Calculated properties

KLaTe2 (space group R-3m) by GW (G0W0 from PBEsol) => theoretical bandgap 2.5 eV
rutile-type F2Zn, under an applied pressure of 12 GPa by HSE06@PBE => theoretical bandgap 6.3 eV [measured: F2Zn (P42/mnm) at ambient pressure: band gap = 7.0 eV]
GeO2Pt (space group R-3m) by DFT-LDA => theoretical bandgap 0.0 eV
2H-CSi (space group P6_3mc), +0.5% (10-10) biaxial strain by GW (G0W0 from PBE) => theoretical bandgap 3.1 eV [measured: unstrained CSi (2H, P63mc): band gap = 3.2 eV]
fluorite-type Cl2Sr, -1% (110) biaxial strain by GW (G0W0 from PBE) => theoretical bandgap 7.7 eV [measured: unstrained Cl2Sr (Fm-3m): band gap = 7.5 eV]
N3Rb (space group R-3m) by DFT (PBEsol) => theoretical bandgap 4.1 eV
GaAl2P2As (space group P3m1), +1% biaxial strain in the (0001) plane by DFT-LDA => theoretical bandgap 1.4 eV
HfSiC2 (space group P-4m2), +1.5% biaxial strain in the (001) plane, other dimensions held by vdW-DF-C09 => theoretical bandgap 0.0 eV
antifluorite Na2Se (space group Fm-3m) by DFT (PBEsol) => theoretical bandgap 2.0 eV
TaP2 (space group C2/m) by DFT-LDA => theoretical bandgap 0.0 eV
AgScSe2 (space group P-3m1), +0.75% (0001) biaxial strain by DFT-LDA => theoretical bandgap 0.4 eV
cubic AlP by HSE06@PBE => theoretical bandgap 2.3 eV [measured: band gap = 2.42 eV (298 K)]
tetragonal GeS2 (space group I-42d) by HSE06@PBE => theoretical bandgap 3.5 eV [measured: GeS2 (phase not stated): band gap = 3.4 eV]
Al2GaP3 (space group I-4m2) by WC => theoretical bandgap 1.5 eV
AlB4Hf (space group Pmmm) by DFT (PBEsol) => theoretical bandgap 0.0 eV
zinc-blende GaP by GW (G0W0 from PBE) => theoretical bandgap 2.2 eV [measured: band gap = 2.24 eV (p-type)]